formula; space group; method; lattice constant a [Å]; c-axis lattice parameter [Å]
TiSiC2; R3m; PBEsol; 3.170; 15.99